Calculated properties

## otherwise H-terminated Ge(110), reaction Si2H5* + H* → SiH2* + SiH4(g) (elimination from an adsorbed fragment; the group's SiH3 leaves with the other site's H) at two bonded surface atoms (Ge-Si2H5 and Ge-H), cell cross-section 1.36 nm² parallel to the surface
r²SCAN+rVV10 results
zero-point correction to the activation barrier: -0.09 eV

## Co at the coincidence interface of Rh(111) with N-terminated WC-type TaN(0001), one solute atom per 1.00 nm², matched at 16:13 surface cells, rotated by 13.9°, TaN strained by 1.5% and 1.5%
RPBE results
remark: the same calculation in r2SCAN missed its lab check; an idealized interface, with no sites tried inside the TaN; the fracture surfaces are metastable
Rice-Wang change in the work of separation per solute atom (negative if embrittling) (solute on the TaN fracture surface): 0.36 eV

## amorphous oxide of In and Ga in the atomic ratio 1:2, O atom (of a hydroxyl; neighbours Ga at 1.81 Å (which has 4 O), Ga at 2.06 Å (4 O); H at 0.981 Å; 0.98 Å from the defect) at interstitial H (charge -1; as a hydroxyl; nearest metals Ga at 2.4 Å, Ga at 2.5 Å, Ga at 2.7 Å, Ga at 2.8 Å and In at 3.2 Å)
r²SCAN results
remark: such values missed their lab check; a learned potential made the glass; it may ionize in a larger cell; metals trap two of the electrons, and in HSE06 such forms are almost never as stable as charge +1
quadrupole coupling C_Q of ¹⁷O: 6.85 MHz
field-gradient asymmetry η: 0.75

## isolated Co adatom on Ta(110) with 25% Zn in the top layer
transition-state theory on PBEsol with r²SCAN+rVV10's prefactor results
remark: not checked against measurements; functionals disagree on its spin; the added element's arrangement is assumed
rate per path of hopping in the easiest direction (25 °C): 0.00046 s⁻¹
rate per path of hopping in the easiest direction (100 °C): 0.79 s⁻¹
rate per path of hopping in the easiest direction (250 °C): 3800 s⁻¹
rate per path of hopping in the easiest direction (400 °C): 420000 s⁻¹

## the aqueous cleavage of the Si-N bond of Si(NH2)2(OH)-NHSiH3 (a cluster model of silicon nitride) by F⁻, 4 further explicit waters, etchant at 1 mol/L, associative path
ωB97M-V/SMD//B3LYP-D4 results
remark: this method missed its lab check
electronic energy of the product complex relative to the separated reactants: -64.3 kJ/mol

## β-gallium sesquioxide (space group C2/m, monoclinic), Al_Ga-Ti_Ga associate, charge 0, spin 1/2, on the Ga site with 6 O at a mean 2.00 Å and the Ga site with 6 O at a mean 2.00 Å, about C1 symmetry, nucleus: Ga with 4 O at 1.82 to 1.86 Å, 3.33 Å from the atom with the most spin
r²SCAN on HSE06 geometries results
remark: rough, as it's sensitive to the k-mesh; the isotropic part lacks core polarization; in a test radical the isotropic part was over 25% off the all-electron value
isotropic ⁶⁹Ga hyperfine coupling a: 47.2 MHz
axial ⁶⁹Ga hyperfine coupling b (A∥ = a + 2b): 1.26 MHz

## amorphous oxide of Ga and Zn in the atomic ratio 1:2, Ga atom (bonded to 4 O at 1.83 to 1.87 Å), non-defective cell, melt-quench realization 7
r²SCAN with semicore states results
remark: such values missed their lab check; a learned potential made the glass
quadrupole coupling C_Q of ⁷¹Ga: -8.2 MHz

## boron nitride, B primary knock-on atom (PKA), hexagonal BN structure, atom with 3 N neighbours, 192 atoms at 0 K, lattice from r2SCAN+rVV10, recoil direction [-1 0.31 0.69 0.57] (47° from a bond), passing 0.8 Å from the N atom 4.0 Å along the path
r²SCAN molecular dynamics results
greatest kinetic energy of any other atom (after a recoil of 11.9 eV): 1.4 eV
greatest kinetic energy of any other atom (after a recoil of 14.3 eV): 1.6 eV
greatest kinetic energy of any other atom (after a recoil of 17.2 eV): 1.7 eV
greatest kinetic energy of any other atom (after a recoil of 20.6 eV): 2.6 eV
greatest kinetic energy of any other atom (after a recoil of 22.6 eV): 1.7 eV
greatest kinetic energy of any other atom (after a recoil of 24.8 eV): 1.7 eV

## ordered Mg0.5Zn0.5O (space group Pmc21, orthorhombic), Sn_Mg center, ordered alloy, chemical potentials referenced to the elemental phases
r²SCAN with HSE06 band edges results
remark: an unsure finite-size correction; not checked against measurements
formation energy with Fermi level in mid gap: 2.59 eV
most stable charge with Fermi level in mid gap: 2 e

## 4H-carborundum, V_C-H_i associate, at the k site of C, total magnetic moment 0 μ_B for q = +1 and 1 μ_B for q = 0
DD-r²SCAN results
remark: such barriers missed their lab check, and real ones can be far lower
classical capture barrier from the configuration-coordinate curves (electron capture at charge +1): 0.70 eV
Marcus capture barrier (electron capture at charge +1): 0.54 eV
classical capture barrier from the configuration-coordinate curves (hole capture at charge 0): 1.65 eV
Marcus capture barrier (hole capture at charge 0): 1.44 eV

## aluminium nitride, Hf_Al-Hf_Al associate, charge 0, spin 1, about Cs symmetry, nucleus: Al with 4 N at 1.88 to 1.89 Å, 3.27 Å from the atom with the most spin, mean of 2 alike
HSE06 results
remark: the ground state is unsure; the isotropic part lacks core polarization
isotropic ²⁷Al hyperfine coupling a: 10.4 MHz
axial ²⁷Al hyperfine coupling b (A∥ = a + 2b): 0.76 MHz

## gaseous Ti(NEt2)4, name: tetrakis(diethylamido)titanium
r²SCAN-D4//ωB97X-D3(BJ) results
remark: not checked against measurements
vertical ionization energy: 6.49 eV
adiabatic ionization energy: 6.35 eV
adiabatic electron affinity: 0.30 eV
anion vertical detachment energy: 0.64 eV

## diffusion of the interstitial C along the (112)[1-10] symmetric tilt grain boundary in θ-CuAl2
PBEsol results
remark: not checked against measurements; some host atoms leave their sites in the lowest form
segregation energy from the same defect in bulk CuAl2 (negative if bound): -0.31 eV

## Si3N4, recoiling Si atom, β-Si3N4 structure, bonded to 4 N, 182-atom cell at 0 K, kicked along [-0.54 0.06 0.49 -1], 34° from pointing at a bonded neighbour, on a line that passes 0.3 Å from the Si atom 3.0 Å ahead
r²SCAN molecular dynamics results
remark: not checked against measurements
energy stored in the relaxed damage (after a recoil of 97.2 eV): 20.05 eV
energy stored in the relaxed damage (after a recoil of 106 eV): 10.43 eV

## outward diffusion of F at the Co/Si-terminated CoSi2(110) surface, the most weakly bound atom of an adsorbed layer of 9.9 F atoms/nm² (8 per cell), with the others left on the surface, from its most stable site 2.15 to 4.3 Å deep to that up to 2.15 Å deep
r²SCAN+rVV10 on rescaled rev-vdW-DF2 geometries results
remark: not checked against measurements; the shallow and deep sites lie at nearly one depth; the layer reconstructs the surface, and other reconstructions may be lower; a host atom moved far off its site
overall barrier (without zero-point energy): 0.85 eV

## addition reaction MoOCl3 + N2H4 → Mo(NH2NH)(OH)Cl3 in the gas phase
CCSD(T)//ωB97X-D3(BJ) results
remark: not checked against measurements; its basis overbinds saddles with such heavy atoms, so the barrier is probably too low
activation enthalpy at 298 K (from separated reactants, doublet path): 43.5 kJ/mol

## InGaZnO4 (amorphous, quench rate = 3 K/ps), O atom (bonded to 1 In, 1 Ga and 1 Zn; 3.14 Å from the defect) at an O vacancy (charge +2; the missing O was bonded to 3 Ga; nearest metals Ga at 1.6 Å, Ga at 2.1 Å, Ga at 2.7 Å, Ga at 2.7 Å and In at 3.2 Å)
LAK on r²SCAN geometries results
remark: such values missed their lab check; a learned potential made the glass; includes a lasting rearrangement of the glass
quadrupole coupling C_Q of ¹⁷O: 5.12 MHz

## amorphous In-Ga-Zn oxide (In:Ga:Zn = 1:3:2), O atom (bonded to 2 Ga and 1 Zn; 3.60 Å from the defect) at an O vacancy (charge 0; the missing O was bonded to 1 Ga and 3 Zn; nearest metals Zn at 1.2 Å, Ga at 1.4 Å, Zn at 3.0 Å, Zn at 3.2 Å and Ga at 3.2 Å)
r²SCAN results
remark: such values missed their lab check; a learned potential made the glass; includes a lasting rearrangement of the glass
quadrupole coupling C_Q of ¹⁷O: -4.12 MHz
field-gradient asymmetry η: 0.78

## amorphous SiO2 with one OH group to six Si (modelled as Si36O75H6), reaction Si-OH + CH3OH → Si-OCH3 + H2O of one molecule with one Si-OH bond, at one 1.62 Å bond picked for a low product, with the attacked Si bonded to 4 O, and the leaving O to 1 H and 1 Si at an angle of 115° to the bond
r²SCAN on r²SCAN+rVV10 geometries results
remark: not checked against measurements; the glass is a bond-switching model
energy of the molecule beside the bond before it reacts (relative to the free gas and the empty glass): -0.38 eV

## C substituting for O, with H added, near the a-HfO2/a-InGaZnO4 interface, d_int = 3.1 Å (in a-InGaZnO4, from interface #1)
HISS results
remark: one site in one model; one charge is only metastable; the glass itself may hold the carrier; the passivant doesn't stay bonded at the defect; includes a wider rearrangement of the stack; its depth differs with its charge; the same calculation in HSE06 missed its lab check
transition level above valence band of amorphous InGaZnO4 (+3/-1): 3.86 eV

## anatase cell of 16 TiO2 units with 3 Ta and 1 Li occupying Ti positions, most stable configuration found, fully relaxed cell, orthorhombic Pmm2, parent anatase axes with a ≤ b
LDA results
remark: the same calculation in PBEsol on the r2SCAN+rVV10 structure missed its lab check
optical permittivity along a: 6.39
optical permittivity along b: 6.31
optical permittivity along c: 5.77

## O vacancy near the HfO2/SiO2/Si0.5Ge0.5(001) interface (Si0.5Ge0.5 strained to Si), 0.3 Å into the Si0.5Ge0.5 from interface 1, the upper (001) face of Si0.5Ge0.5 against SiO2, total charge 0, reaction: Si-Si + HF → Si-F + H-Si
HSE06 results
remark: one path at one site in one model; an end point may not be fully relaxed; not checked against measurements
reaction energy (final less initial state): -0.68 eV

## reaction Ti(N(CH3)2)3(Cp)* + H* → Ti(N(CH3)2)3* + CpH* on N/Ti-terminated TiN(100)
harmonic transition-state theory on optB88-vdW//rev-vdW-DF2 results
remark: the same calculation in rev-vdW-DF2 missed its lab check on barriers; the path may rise further; a lower path, on which other bonds change too, may exist; only an estimate, as no saddle converged
log10 of the forward rate constant in s⁻¹ (300 °C, per site at unit coverages): -2.2
log10 of the forward rate constant in s⁻¹ (400 °C, per site at unit coverages): 0.6

## reaction Zr(C2H5)Cp2Cl* → ZrCp2Cl* + C2H5* on Al-terminated D023-ZrAl3(110)
optB88-vdW//rev-vdW-DF2 results
remark: the same calculation in rev-vdW-DF2 missed its lab check
activation barrier from the adsorbed reactant: 0.35 eV